{"compound": "non-crystalline Si–C (50 at.% Si and 50 at.% C, 2.86 g/cc)", "method": "r2SCAN+rVV10", "remark": "a learned potential made the glass", "average Born effective charge of C [e]": -2.72, "average Born effective charge of Si [e]": 2.72}
{"compound": "non-crystalline Al₂O₃-doped SiO₂ (24.2 mol% Al₂O₃)", "method": "r2SCAN+rVV10", "remark": "a learned potential made the glass", "average Born effective charge of Al [e]": 2.67, "average Born effective charge of O [e]": -1.64, "average Born effective charge of Si [e]": 3.15}
{"compound": "non-crystalline ZrO₂-HfO₂-Nb₂O₅-Al₂O₃ (32.1 mol% HfO₂, 14.2 mol% Nb₂O₅ and 9.3 mol% Al₂O₃, balance ZrO₂)", "method": "r2SCAN+rVV10", "remark": "a learned potential made the glass", "average Born effective charge of Al [e]": 3.15, "average Born effective charge of Hf [e]": 5.12, "average Born effective charge of Nb [e]": 5.89, "average Born effective charge of O [e]": -2.45, "average Born effective charge of Zr [e]": 5.13}
{"compound": "amorphous As50Sb14Se36", "method": "r2SCAN+rVV10", "remark": "a learned potential made the glass", "average Born effective charge of As [e]": 0.46, "average Born effective charge of Sb [e]": 2.56, "average Born effective charge of Se [e]": -1.64}